DFT results

According to r2SCAN+rVV10, La₃YPtCu₃ in #25 has a formation energy per atom of -0.43 eV/atom.

According to r2SCAN+rVV10, Pd₃InSn in #12 has a formation energy per atom of -0.50 eV/atom.

According to PBEsol, NiPtAg₄Cu₁₀ in #6 has a formation energy per atom of 0.08 eV/atom.

According to PBEsol, SrZrPt2 in P4/mmm has a formation energy per atom of -0.88 eV/atom.

According to HSE06, Cd₄ZnS₃Se₂ in #8 has a formation energy per atom of -0.79 eV/atom.

According to PBEsol, BaSnO₂ in #59 has a formation energy per atom of -2.01 eV/atom.

According to MACE-MPA-0 (machine-learned potential), Al₅P₄As in #8 has a formation energy per atom of -0.60 eV/atom.

According to PBEsol, LaRuIn in P-62m has a formation energy per atom of -0.31 eV/atom.

At the r2SCAN level, V5Ga3 in I-4m2 shows a formation energy per atom of -0.23 eV/atom.

At the MACE-MPA-0 (machine-learned potential) level, KNa3OBr2 in Immm shows a formation energy per atom of -1.52 eV/atom.

According to HSE06, Sn₃Pb in #122 has a formation energy per atom of 0.12 eV/atom.

At the r2SCAN level, Li₂MgSnSe₃S in #7 shows a formation energy per atom of -1.15 eV/atom.

At the optB88-vdW level, LaIrZn in #62 (remark: doubtful: it includes the strain energy of another functional's geometry) shows a formation energy per atom of -0.60 eV/atom.

At the PBEsol level, TiAlMo₁₂ in #10 shows a formation energy per atom of -0.09 eV/atom.

At the PBEsol level, MgY₂Cd₄ in #12 shows a formation energy per atom of -0.29 eV/atom.

According to PBEsol, RbNaHgF₆ in #149 has a formation energy per atom of -1.75 eV/atom.

According to PBEsol+D3(BJ), Mg₅CdSSe₅ in #157 has a formation energy per atom of -1.13 eV/atom.

According to PBEsol, Ag₂UF₈ in #139 has a formation energy per atom of -2.38 eV/atom.

According to SOGGA, Mg₄CeNdSi₄ in #139 has a formation energy per atom of -0.43 eV/atom.

At the optB88-vdW level, Ba3AuAg3 in C2/m (remark: doubtful: it includes the strain energy of another functional's geometry) shows a formation energy per atom of -0.47 eV/atom.

According to PBEsol, Fr2AsOF5 in I4mm has a formation energy per atom of -2.35 eV/atom.

According to GAM, LaRhGeO in #129 (remark: doubtful: it includes the strain energy of another functional's geometry) has a formation energy per atom of -1.65 eV/atom.

At the WC level, MgHgSi2P4 in I-4 (remark: doubtful: it includes the strain energy of another functional's geometry) shows a formation energy per atom of -0.27 eV/atom.

At the r2SCAN+D3(BJ) level, HfZrTiTe₆ in #8 shows a formation energy per atom of -0.95 eV/atom.